Calculated properties

In2 P1 Sb1 (R3m) was studied in DFT-PBE, where its shear modulus (Hill average) equals 22.44 GPa, its Young's modulus (Hill average) equals 57.70 GPa, its elastic constant C11 equals 77.45 GPa, its elastic constant C12 equals 30.18 GPa, its elastic constant C13 equals 25.25 GPa and its elastic constant C33 equals 88.23 GPa. Within PET-MAD-S 1.6 (machine-learned potential), HfMo2N3 (P-6m2) is found to have a shear modulus (Hill average) of 167.4 GPa, a Young's modulus (Hill average) of 421.0 GPa, an elastic constant C11 of 430.1 GPa, an elastic constant C12 of 168.9 GPa, an elastic constant C13 of 213.9 GPa and an elastic constant C33 of 598.2 GPa.